Computed values

hexagonal AmI3 (americium triiodide) (No. 176) by LDA+U (remark: doubtful) -> density of electronic states g(E) within roughly 0.2 eV on either side of the Fermi level 0.762 states/eV per atom, spin polarization around the Fermi energy 44.79 %
rhombohedral Nb2RuCo3 (No. 166), -1.5% isotropic strain within the (0001) plane by PBEsol -> density of electronic states g(E) within roughly 0.2 eV on either side of the Fermi level 1.460 states/eV per atom, strain energy per atom 8.783 meV per atom, avg. in-plane stress (+ = tension) -7.297 GPa
orthorhombic Cs3KRb2Se6 (No. 44) by SevenNet-l3i5 (machine-learned potential) -> bulk elastic modulus 8 GPa
cubic ReW3O12 (No. 229) by PBEsol (remark: without LO-TO splitting) -> highest phonon wavenumber at q = 0 (without LO–TO splitting) 1005 cm⁻¹
monoclinic Zr2CoNiSi2 (No. 12) by PBEsol (remark: without LO-TO splitting) -> highest phonon wavenumber at q = 0 (without LO–TO splitting) 411 cm⁻¹
PtCo3B2 (Fmm2) by r2SCAN -> ρ 11.25 g/cm^3, mean distance to the closest neighbouring atom 2.164 Å, cell parameter a 4.385 Å, unit-cell parameter b 7.179 Å, unit-cell edge length c 7.380 Å, ⟨d_NN⟩ (Pt site, 15-fold coordination) 2.559 Å
monoclinic Hg5S2Se2Te (No. 12), at the lattice parameters of Pb5S2Se2Te by AM05 (remark: doubtful: a control may not isolate what it is meant to, or may not be quite as described) -> density of electronic states g(E) within roughly 0.2 eV on either side of the Fermi level 0.128 states/eV per atom
tetragonal Zr3GeO8 (No. 121), under an applied pressure of 3 GPa by HSE06 -> electron effective mass 1.19 m_e
tetragonal U2Rh2Ga (No. 127) by PET-OMat-S (machine-learned potential) -> bulk elastic modulus 128 GPa
tetragonal HfRh6Sn (No. 123) by vdW-DF2 -> density of electronic states g(E) within roughly 0.2 eV on either side of the Fermi level 0.786 states/eV per atom
tetragonal Sc5Ag4Al (No. 123), -0.75% isotropic strain within the (100) plane by PET-OMat-S (machine-learned potential) -> strain energy per atom 0.367 meV per atom, avg. in-plane stress (+ = tension) -0.383 GPa
MgSiO3 post-perovskite (Cmcm), -2% biaxial strain in the (001) plane by r2SCAN -> computed bandgap energy 6.40 eV [lab value: unstrained MgSiO3 (enstatite, Pbca): band gap = 8.8 eV (300 K, normal-incidence specular reflectance)]